Calculated properties

Formula  Space group  measured  Functional  Result
AlNi₃Si  #62  -  DFT-PBE  density ρ 6.22 g/cc; energy above the lowest-energy combination of other phases 77 meV atom⁻¹; cohesive energy 4.97 eV per atom; D(E_F) 0.51 per eV per atom
rock-salt BaO  Fm-3m  -  r²SCAN+rVV10  net magnetization 0.00 μB/atom
MnPO₄·6H₂O  #1  -  DFT (r2SCAN)  formation energy from the elements -1.33 eV per atom
NiO  #160  NiO (rock salt, Fm-3m): formation enthalpy -240 kJ/mol  r²SCAN+U  formation energy from the elements -1.20 eV per atom